Compound	Space group	Case	Theory	Remark	Calculated min. direct gap [eV]
CaCuBi	P-62m	(10-10) surface, 12.4 Å film	HISS	doubtful	0.203